Calculated properties

| crystal | symmetry | functional | result |
|---|---|---|---|
| BiSbTe₂ | P3m1, no. 156 | HSE06 with spin-orbit coupling | Eg(HSE06) − Eg(HSE06+SOC) 0.00 eV; Eg (HSE06, no SOC) 0.00 eV |
| HfZr₂Sn₄Sb₂ | C2, no. 5 | HSE06 with spin-orbit coupling | Eg(HSE06) − Eg(HSE06+SOC) 0.00 eV |